4H-SiC, defect pair of antisite carbon on the silicon sublattice and a fluorine substitutional on carbon (CSi–FC), hk pair with h on the Si sublattice and k on the C sublattice, net magnetic moment 0 μB when the charge is +1 and 1 μB when it is 0; HISS (remark: may be a broken-symmetry spin state; such values missed their lab check); vertical emission energy if radiative (electron capture at charge +1): 0.48 eV; vertical photoionization energy (electron release from charge 0): 2.21 eV; vertical emission energy if radiative (hole capture at charge 0): 1.47 eV; vertical photoionization energy (hole release from charge +1): 3.20 eV
m-HfO2, defect pair of an yttrium substitutional on hafnium and an oxygen monovacancy (YHf–VO), 3-fold Hf-coordinated O site, mean distance 2.08 Å, total magnetic moment 0 μB for q = +1 and 1 μB for q = 0, metastable configuration for q = 0; HISS (remark: the host also self-traps holes; such values missed their lab check); vertical emission energy if radiative (hole capture at charge 0): 3.16 eV; vertical photoionization energy (hole release from charge +1): 5.95 eV
wurtzite GaN (P63mc), Ca on Ga's site next to Mn on Ga's site, net spin 2 μB at charge +1 and 3 μB at charge 0; DFT-HSE06 (remark: such energies were too low in their lab check); vertical emission energy if radiative (electron capture at charge +1): 1.61 eV; vertical photoionization energy (electron release from charge 0): 3.01 eV; vertical emission energy if radiative (hole capture at charge 0): 0.21 eV; vertical photoionization energy (hole release from charge +1): 1.60 eV